Calculated properties

## NbV2Mn3Al6 [Imm2]
LDA results
remark: doubtful: the gap is so narrow that the bands may be inverted
conduction-band effective mass: 0.65 m₀